formula, symmetry, case, method, result
B1 CdTe, -, -, PBE, total DOS at the Fermi energy 0.523 states/eV per atom; mean Fermi velocity ⟨vF⟩ 4.928 10⁵ m/s
RhCu2Al3, Fmm2, at 2.5 GPa, r²SCAN, cell parameter a 4.649 Å; lattice constant b 9.197 Å; lattice parameter c 7.590 Å; calculated density 6.365 g/cm3; mean nearest-neighbour distance 2.451 Å; minimum distance from Cu to its nearest neighbors 2.324 Å
In4AlSb5, Imm2, at 1.5 GPa, PBEsol, computed band-gap energy 0.2 eV
Pb2ZrTiO6, "P4/mmm, #123", -, PBE, formation energy -2.4 eV atom⁻¹
Ba2PbTiO6, "Fm-3m, #225", -, PBE, average volume per atom 15 A^3/atom
CaBi2SnO6, "R-3, #148", +1.5% biaxial strain parallel to (0001), AM05, average volume per atom 15 A^3/atom
CdMgTe2, P3m1, -, r²SCAN, computed band-gap energy 1.8 eV
Sr2SnTiO6, P4/mmm, -, PBE, calculated density 5.572 g/cm3; mean nearest-neighbour distance 2.143 Å; cell parameter a 4.033 Å; lattice parameter c 8.022 Å; Sn-site bond length averaged over the 6 nearest neighbours 2.039 Å
GeHf2C2Sn, "P3m1, #156", -, LDA, average volume per atom 18 A^3/atom
NaLiCl2, "P4/mmm, #123", -, LDA, average volume per atom 18 A^3/atom
AgLiClBr, "P3m1, #156", +2% biaxial strain parallel to (10-10), PBE, softest optical mode frequency at q = 0 (negative if unstable) 40.06 1/cm
Cu3Au-type Pt3In, -, "+1.6% equibiaxial strain in (111), other strain components zero", revPBE, total DOS at the Fermi energy 0.826 states/eV per atom; mean Fermi velocity ⟨vF⟩ 3.797 10⁵ m/s